DFT results

La4Pt3Au in Pmm2, No. 25, neutral vacancy on the lanthanum sublattice (V_La) (next to 2 Au and 5 Pt), 32-atom cell, from the pure elements by WC (remark: doubtful: it includes the strain energy of another functional's geometry) → E_form 3.9 eV
Fe9PtPdNi in Pm, No. 6, neutral vacancy on the iron sublattice (V_Fe) (next to 8 Fe, 2 Ni and 2 Pt), 24-atom cell, from the pure elements by vdW-DF2 (remark: doubtful: it includes the strain energy of another functional's geometry) → E_form 0.4 eV
BaPbHgO2Br2 in Cm, No. 8, neutral vacancy on the lead sublattice (V_Pb), 28-atom cell, from the pure elements by DFT (r2SCAN) → E_form 5.1 eV
V2Pt9Ag in P4/mmm, No. 123, neutral vacancy on the platinum sublattice (v_Pt) (site 2 of 4), 24-atom cell, from the pure elements by DFT-PBEsol → E_form 1.9 eV
Ta2Mo3 in R-3m, No. 166, neutral vacancy on the molybdenum sublattice (V_Mo) (next to 4 Mo and 4 Ta), 35-atom cell, Ta-rich by DFT-PBEsol → E_form 3.9 eV
Ba3Ca3As2P4 in P-62m, No. 189, neutral oxygen interstitial defect (O_i), 36-atom cell, from the pure elements by hybrid DFT (HSE06) (remark: doubtful: it includes the strain energy of another functional's geometry) → E_form -3.4 eV
LiTi3O6 in R3, No. 146, neutral titanium-on-lithium antisite (Ti_Li), 40-atom cell, from the pure elements by DFT (LDA) (remark: doubtful: it includes the strain energy of another functional's geometry) → E_form -0.8 eV
MnAs2F12, neutral vacancy on the fluorine sublattice (V_F) (site 5 of 6) in a sheet, 45-atom cell, from the pure elements by DFT-PBEsol → E_form 2.8 eV
CoNi4Cu3 in P2/m, No. 10, neutral nitrogen interstitial defect (N_i), 32-atom cell, from the pure elements by DFT (r2SCAN) → E_form 0.5 eV
Sc6Ir5Pt in Cmmm, neutral Sc-on-Ir antisite (site 1 of 3), 36-atom cell, from the pure elements by DFT (r2SCAN) → E_form 2.8 eV
CaAg4P2 in Cmmm, neutral P vacancy, 35-atom cell, from the pure elements by DFT (r2SCAN) → E_form 0.6 eV
WMo3N2 in P-4m2, neutral W vacancy, 24-atom cell, from the pure elements by DFT-PBEsol → E_form 1.2 eV
Sr2Mg4Sn3Bi in P-4m2, No. 115, neutral vacancy on the magnesium sublattice (V_Mg) (site 2 of 3), 30-atom cell, from the pure elements by SevenNet-0 (machine-learned potential) → E_form 0.8 eV
LiZnCl3 in C2/m, neutral Xe interstitial, 30-atom cell, from the pure elements by HSE06+D3(BJ) (remark: doubtful: it includes the strain energy of another functional's geometry) → E_form 1.9 eV
CoNi3Ge2Si2 in Amm2, No. 38, neutral vacancy on the silicon sublattice (V_Si) (10-fold site), 32-atom cell, from the pure elements by hybrid DFT (HSE06) (remark: doubtful: it includes the strain energy of another functional's geometry) → E_form 2.8 eV
Hf3Te in P1, neutral Hf vacancy (next to 10 Hf and 3 Te), 32-atom cell, Hf-rich by hybrid DFT (HSE06) (remark: doubtful: it includes the strain energy of another functional's geometry) → E_form 2.3 eV
Ti2NbMn3 in P4/mmm, No. 123, neutral vacancy on the titanium sublattice (V_Ti), 24-atom cell, from the pure elements by MACE-MPA-0 (machine-learned potential) → E_form 3.9 eV
cotunnite-type MnF2 in Pnma, No. 62, neutral vacancy on the fluorine sublattice (V_F) (3-fold site), 24-atom cell, Mn-rich by DFT-PBEsol (remark: not the ground state) → E_form 1.6 eV
Cu2ZnGeS3Te in Cm, No. 8, neutral zinc-on-tellurium antisite (Zn_Te), 32-atom cell, from the pure elements by DFT (r2SCAN) → E_form 1.7 eV
CuZn15 in P-6m2, No. 187, neutral vacancy on the zinc sublattice (V_Zn) (site 3 of 5), 48-atom cell, Zn-rich by DFT-PBEsol → E_form 0.2 eV
BaYCu2Ge2 in P-3m1, No. 164, neutral oxygen interstitial defect (O_i), 24-atom cell, from the pure elements by DFT-PBEsol → E_form -3.5 eV
CuZr2Sb3 in P-4m2, No. 115, neutral vacancy on the antimony sublattice (V_Sb) (8-fold site), 24-atom cell, from the pure elements by DFT-PBEsol → E_form 3.5 eV
HfOsP in P31m, neutral P vacancy (next to 3 Hf and 6 Os), 27-atom cell, from the pure elements by DFT-PBEsol → E_form 1.4 eV
GaAsS3Se in P1, neutral As vacancy, 36-atom cell, from the pure elements by DFT-PBEsol → E_form 1.6 eV
RbScIn2Cl6 in R3, neutral Rb vacancy, 40-atom cell, from the pure elements by DFT-PBEsol → E_form 3.3 eV
ZrTaSi in P4/nmm, No. 129, neutral vacancy on the tantalum sublattice (V_Ta), 24-atom cell, from the pure elements by optPBE-vdW (remark: doubtful: it includes the strain energy of another functional's geometry) → E_form 1.8 eV
Zr3C2Si in P63/mmc, No. 194, neutral oxygen interstitial defect (O_i), 36-atom cell, from the pure elements by hybrid DFT (HSE06) (remark: doubtful: it includes the strain energy of another functional's geometry) → E_form -3.0 eV
Ba4Ag2Ga in R-3m, No. 166, neutral vacancy on the barium sublattice (V_Ba) (5-fold site), 28-atom cell, from the pure elements by OFR2 (remark: doubtful: it includes the strain energy of another functional's geometry) → E_form 1.5 eV
AuAg5Te8 in I-4, No. 82, neutral vacancy on the silver sublattice (V_Ag) (next to 4 Te), 28-atom cell, from the pure elements by DFT (LDA) (remark: doubtful: it includes the strain energy of another functional's geometry) → E_form 0.3 eV
ordered CdS0.4Te0.6 in Imm2, No. 44, neutral vacancy on the tellurium sublattice (V_Te) (site 1 of 2), 30-atom cell, from the pure elements by DFT (LDA) (remark: doubtful: it includes the strain energy of another functional's geometry) → E_form 3.0 eV
TiAlN2 in I-42d, No. 122, neutral titanium-on-aluminum antisite (Ti_Al), 32-atom cell, from the pure elements by rMS-RPBEl (remark: doubtful: it includes the strain energy of another functional's geometry) → E_form -0.8 eV
Sr5InGe2 in Fmmm, No. 69, neutral vacancy on the strontium sublattice (V_Sr) (14-fold site), 32-atom cell, from the pure elements by DFT-PBEsol → E_form 1.5 eV